With DFT (r2SCAN), we obtain for rutile SnO2 [P4_2/mnm] (remark: doubtful: it includes the strain energy of another functional's geometry) a formation energy from the elements of -1.89 eV/atom. Measurements on SnO2 (P42/mnm) find a formation enthalpy of -581 kJ/mol (tetragonal, 293 K). With PBE+D3(BJ), we obtain for rhombohedral GeSnPSb [R3m] a formation energy from the elements of 0.24 eV/atom. With PBE+D3, we obtain for trigonal MgZn2N2 [P-3m1] (remark: doubtful: it includes the strain energy of another functional's geometry) a formation energy from the elements of -0.23 eV/atom. Calculations on orthorhombic Hf2ZrTiO8 [Amm2] with DFT (LDA) (remark: doubtful: it includes the strain energy of another functional's geometry) yield a formation energy from the elements of -3.67 eV/atom. Calculations on orthorhombic B3P2As [Cmc2_1] with SevenNet-l3i5 (machine-learned potential) yield a formation energy from the elements of -0.27 eV/atom. Calculations on rhombohedral HfSiC2 [R3m] with AM05 yield a formation energy from the elements of 0.00 eV/atom. With DFT (PBE), we obtain for a free-standing 2D crystal of VWS2Se2 (remark: doubtful: it includes the strain energy of another functional's geometry) a formation energy from the elements of -0.71 eV/atom. With DFT (PBEsol), we obtain for orthorhombic Pb3SnTi2O9 [Pmm2] a formation energy from the elements of -2.07 eV/atom. Calculations on rhombohedral Nb4Se3 [R-3m] with rev-vdW-DF2 yield a formation energy from the elements of -0.27 eV/atom. With DFT (PBEsol), we obtain for PtAl3 [C2/m] a formation energy from the elements of -0.49 eV/atom. Calculations on orthorhombic Cd2Sn2S3Te [Pmmm] with BLYP (remark: doubtful: it includes the strain energy of another functional's geometry) yield a formation energy from the elements of -0.44 eV/atom. Calculations on orthorhombic ZrGe3O8 [Pmmm] with DFT (PBEsol) yield a formation energy from the elements of -2.13 eV/atom. With DFT (PBEsol), we obtain for RuCoNiSi6 [I4mm] a formation energy from the elements of -0.46 eV/atom. With PBE+D3, we obtain for monoclinic Al5As4Sb [Cm] a formation energy from the elements of -0.42 eV/atom. With SevenNet-0 (machine-learned potential), we obtain for monoclinic ZrTaSi4 [C2/m] a formation energy from the elements of -0.53 eV/atom. With DFT (LDA), we obtain for SnGe7C4 [P3m1] (remark: doubtful: it includes the strain energy of another functional's geometry) a formation energy from the elements of 0.67 eV/atom. Calculations on trigonal InGaScAs3 [P3m1] with DFT (PBE) yield a formation energy from the elements of -0.44 eV/atom. With DFT (PBE), we obtain for cubic ScPb2BiS6 [Fm-3m] (remark: doubtful: it includes the strain energy of another functional's geometry) a formation energy from the elements of -0.29 eV/atom. Calculations on hexagonal PdS2 [P6_3/mmc] with DFT (PBE) (remark: doubtful: it includes the strain energy of another functional's geometry) yield a formation energy from the elements of 0.10 eV/atom. Experimentally, PdS2 (Pbca) has a formation enthalpy of -81.2 kJ/mol (298 K). Calculations on tetragonal WNbCuAl5 [P4/mmm] with DFT (PBEsol) (remark: doubtful: it includes the strain energy of another functional's geometry) yield a formation energy from the elements of -0.18 eV/atom. Calculations on tetragonal ZrO2 [P4_2/nmc] with LAK yield a formation energy from the elements of -3.80 eV/atom. As measured, ZrO2 (phase not stated) has a formation enthalpy of -258.2 kcal/mol (298 K). Calculations on NbW [Cmmm] with DFT (PBE) (remark: doubtful: it includes the strain energy of another functional's geometry) yield a formation energy from the elements of -0.04 eV/atom. Calculations on hexagonal TaNbW2S8 [P-6m2] with r2SCAN+rVV10 (remark: doubtful: it includes the strain energy of another functional's geometry) yield a formation energy from the elements of -1.10 eV/atom. With PW91, we obtain for rhombohedral Li2TaNbO6 [R-3] a formation energy from the elements of -2.74 eV/atom.